Computed values

formula & space group & system & method & remark & result \\
\hline
BaMgZn$_{2}$Al$_{2}$ & P$\bar{3}$m1 & Ga-on-Zn substitution, 1 out of 8 & BEEF-vdW & - & D(E) averaged from about 0.4 eV below to about 0.4 eV above E$_{F}$ 0.474 states/eV per atom \\
MgCoZn$_{11}$ & P$\bar{1}$ & neutral Zn vacancy (next to 1 Co, 1 Mg and 12 Zn), periodic cell with 26 atoms & HISS & doubtful: a label or description may not fit the structure that was computed & D(E) averaged from about 0.4 eV below to about 0.4 eV above E$_{F}$ 0.227 states/eV per atom \\
Nb$_{2}$ZnAl$_{3}$ & P6$_{3}$/mmc & - & r2SCAN meta-GGA & - & D(E) averaged from about 0.4 eV below to about 0.4 eV above E$_{F}$ 0.363 states/eV per atom \\
BaAuO$_{2}$ & P6$_{3}$/mmc & S-on-O substitution, 1 out of 16 & DFT-LDA & - & D(E) averaged from about 0.4 eV below to about 0.4 eV above E$_{F}$ 1.100 states/eV per atom \\
Ba$_{2}$LaTi$_{2}$O$_{7}$ & I4/mmm & neutral H at an interstitial site, periodic cell with 24 atoms & r2SCAN meta-GGA & - & D(E) averaged from about 0.4 eV below to about 0.4 eV above E$_{F}$ 0.151 states/eV per atom \\
V6MoFe & Pm-3 & - & r2SCAN meta-GGA & - & D(E) averaged from about 0.4 eV below to about 0.4 eV above E$_{F}$ 1.033 states/eV per atom \\
ScTi$_{2}$Pt$_{9}$ & P4/mmm & neutral H at an interstitial site, periodic cell with 24 atoms & BEEF-vdW & - & D(E) averaged from about 0.4 eV below to about 0.4 eV above E$_{F}$ 0.385 states/eV per atom \\
Ca3Pd2Au7 & C2/m & Sr substituting for Ca (20-fold site), 1 in 9 & vdW-DF-C09 & - & D(E) averaged from about 0.4 eV below to about 0.4 eV above E$_{F}$ 0.368 states/eV per atom \\
MgRh2Si & P4/mmm & - & r²SCAN+SOC & - & D(E) averaged from about 0.4 eV below to about 0.4 eV above E$_{F}$ 0.333 states/eV per atom \\
VPt$_{3}$ & P6$_{3}$/mmc & Au-on-Pt substitution, 1 out of 18 & DFT (PBEsol) & doubtful: the cells may be in different spin or electronic states, so their differences needn't come from the stated change & D(E) averaged from about 0.4 eV below to about 0.4 eV above E$_{F}$ 1.013 states/eV per atom; spin polarization around the Fermi energy 0.79 %; net magnetic moment of the simulation cell (spin only) 0.197 μB; largest atomic spin magnetic moment 0.670 μB \\
cubic Laves phase YbFe$_{2}$ & - & neutral Yb vacancy, periodic cell with 24 atoms & DFT (PBEsol) & doubtful & D(E) averaged from about 0.4 eV below to about 0.4 eV above E$_{F}$ 3.071 states/eV per atom \\
WMoCrC$_{3}$ & P3m1 & - & DFT (PBEsol) & - & D(E) averaged from about 0.4 eV below to about 0.4 eV above E$_{F}$ 0.254 states/eV per atom \\